Calculated properties

compound  space group  system  functional  remark  result
AuRhMg2 (110)  Fm-3m  thickness t = 8.9 Å  HSE06  -  density of states within about 0.2 eV of the Fermi energy 0.323 states/eV per atom
La2CaTe3  -  (10-10) slab, slab thickness ca. 12 Å, Miller indices {211} in the underlying cubic lattice, Lu substitution at the outermost La positions  GGA-PBEsol  -  density of states within about 0.2 eV of the Fermi energy 0.681 states/eV per atom
ZnW4Ta5  -  (101) slab, slab thickness ca. 13 Å, Miller indices {510} in the underlying cubic lattice, Hf substitution at the outermost Ta positions  GGA-PBEsol  -  density of states within about 0.2 eV of the Fermi energy 0.732 states/eV per atom
Ir3Ni  Pmmm  -  r²SCAN  -  density of states within about 0.2 eV of the Fermi energy 1.079 states/eV per atom; avg. Fermi velocity vF 3.561 10⁵ m/s
Zn2AuMg3 (110)  P4/mmm  thickness t = 4.7 Å  HSE06  doubtful  density of states within about 0.2 eV of the Fermi energy 0.253 states/eV per atom
Ga2Ni3Mn (10-10)  P-3m1  thickness t = 7.0 Å  LDA  -  density of states within about 0.2 eV of the Fermi energy 0.615 states/eV per atom; spin polarisation near the Fermi level -13.85 %; maximum atom-resolved spin moment 3.651 μB
GaIr2Ti (100)  I4/mmm  thickness t = 6.1 Å  BLYP  -  density of states within about 0.2 eV of the Fermi energy 0.916 states/eV per atom
CuNiSc (110)  I4mm  thickness t = 6.8 Å  r²SCAN  -  density of states within about 0.2 eV of the Fermi energy 0.644 states/eV per atom